DFT results

When an O atom (bonded to 1 H at 0.96 Å and 1 Si at 1.64 Å with an angle of 114°; bonded to the added H; 1.7 Å into the amorphous SiO2 from the interface) at interstitial H (charge 0; spin moment 1 μB; 1.8 Å into the amorphous SiO2 from the interface) in a stack of SiO₂/4H-SiC(11̄00) is calculated with PBEsol ΔSCF on HSE06 geometries (remark: atoms' shifts narrowly missed their lab check; one small model of the interface; its carriers may lie in a trap of the stack's own; the H stays a proton, with its electrons on the stack's own atoms), the initial-state component of the O 1s CLS vs. the same atom in the defect-free cell is -0.43 eV and the final-state term of ΔE_B(O 1s) relative to the same atom in the defect-free model is 0.48 eV.

When an O atom (bonded to H and O) of intact adsorbed H2O2 on fluorinated (1̄11) surface of monoclinic HfO₂ with 18.3 F atoms per nm² (coverage 0.76 per nm²) is calculated with r2SCAN ΔSCF on r2SCAN+rVV10 geometries (remark: its lab check passed, but had no case like this; the surface is metastable, as it has a lower form; a bond of the surface opens), the initial-state O 1s chemical shift referenced to the substrate signal is 1.87 eV.

When an O atom (bonded to 2 Si at 1.61 to 1.63 Å with an angle of 143°; 4.8 Å from the defect's centre; 1.1 Å into the amorphous SiO2 from the Si0.75Ge0.25/SiO2 interface at the channel's upper face) at a Si vacancy with added 3 H (charge 0; spin moment 1 μB; 2.9 Å into the Si0.75Ge0.25 from the Si0.75Ge0.25/SiO2 interface at the channel's upper face) in a stack of HfO2/SiO2 on Si0.75Ge0.25(001) strained to Si is calculated with PBEsol ΔSCF on HSE06 geometries (remark: atoms' shifts narrowly missed their lab check; one small model of the interface; the alloy is an ordered stand-in), the ΔE_IS(O 1s) relative to the mean line in defect-free amorphous SiO₂ on the channel's upper face is -0.07 eV and the screening contribution to the O 1s CLS vs. the mean line in defect-free amorphous SiO₂ on the upper face of the channel is -0.42 eV.

When a surface O atom (bonded to H and 2 La; accepting an H bond from O; 0.2 Å above the adsorbate-free surface's top heavy atom) beside the adsorbed product of the step O-Ta(NMe2)4* + H2O → O-Ta(NMe2)3(OH)* + HNMe2 (earlier: Ta(NMe2)5 binds at O-H and loses NMe2 as HNMe2) on hydroxylated (0001) surface of hexagonal La₂O₃ with 10.0 OH groups per nm² (coverage 0.83 per nm²) is calculated with r2SCAN ΔSCF on r2SCAN+rVV10 geometries (remark: its lab check passed, but had no case like this; one of several forms of this termination; the surface is metastable, as it has a lower form; the substrate's O line converged slowly; the product may have lower forms), the initial-state O 1s chemical shift referenced to the substrate signal is 1.00 eV.

We ran r2SCAN ΔSCF on r2SCAN+rVV10 geometries on an O atom (in O2; bonded to O, and to C of the surface) of reacted O2 (turned into CH3O2 (with CH3 from the slab, on Si)) on amorphous SiO₂ slab with 2.1 –OSiMe3/nm² and 2.1 OH/nm² on its surface (coverage 0.69 per nm²) (remark: not checked against measurements; one small patch, and a learned potential made the glass; the surface is metastable, as it has a lower form; other products may be lower) and found that its initial-state component of the O 1s binding energy shift with respect to O coordinated by 2 H atoms in gaseous H₂O is 1.43 eV.

When an O atom (in C4FeO4; bonded to C; 2.7 Å above the adsorbate-free surface's top heavy atom; one of 2 alike) of the adsorbed product of the step Fe(CO)5 → Fe(CO)4* + CO on hydroxylated α-Al2O3(0001), with 15.3 bridging OH per nm² (coverage 0.73 per nm²) is calculated with r2SCAN ΔSCF on r2SCAN+rVV10 geometries (remark: not checked against measurements; the product may have lower forms), the initial-state contribution to the O 1s core-level shift relative to O bonded to C in gaseous Fe(CO)₅, a mean over 5 such atoms is -1.20 eV.

We ran r2SCAN ΔSCF on r2SCAN+rVV10 geometries on an O atom (bonded to N of the surface) of reacted O2 (split into O (on N) and O (on Si)) on amorphous Si₂N₂O terminated with 1.7 NH₂, 3.4 OH and 3.4 NH per nm² (coverage 0.85 per nm²) (remark: its lab check passed, but had no case like this; one small patch, and a learned potential made the glass; the surface is metastable, as it has a lower form; other products may be lower) and found that its initial-state O 1s chemical shift referenced to the substrate signal is 2.65 eV.

When an O atom (bonded to 1 Si at 1.62 Å and 2 Hf at 2.08 to 2.52 Å; 2.8 Å from the defect's centre; 0.2 Å into the monoclinic HfO2 from the interface) at an O vacancy (charge -1; spin moment 1 μB; 0.6 Å into the amorphous SiO2 from the interface) in a stack of interface model of monoclinic HfO₂(001) on a-SiO₂ is calculated with PBEsol ΔSCF on HSE06 geometries (remark: atoms' shifts narrowly missed their lab check; one small model of the interface), the O 1s initial-state BE shift relative to the average for atoms inside pristine monoclinic HfO₂ is -0.53 eV and the final-state contribution to the O 1s core-level shift relative to the average line inside defect-free monoclinic HfO₂ is 0.53 eV.